formula & symmetry & case & theory & remark & result \\
\hline
B6P2AsSb3 & No. 156 & B_Sb^× defect (site 2 of 3), 48-atom simulation cell, with respect to the elemental phases & optB86b-vdW & doubtful: it includes the strain energy of another functional's geometry & defect formation enthalpy ΔH_f 0.9 eV \\
Zn2SrF6 & No. 12 & V_Zn^× defect, 36-atom supercell & r²SCAN+D3(BJ)-ATM & - & maximum local spin moment 0.267 μB \\
(100) InBiSe3 surface & No. 62 & 9.8 Å slab & r²SCAN & - & E_vac − E_VBM 6.3 eV \\
vacancy-ordered double perovskite Rb2TeI6 & No. 128 & I_Te^× defect, 36-atom simulation cell, with respect to the elemental phases & r²SCAN & - & defect formation enthalpy ΔH_f 2.1 eV \\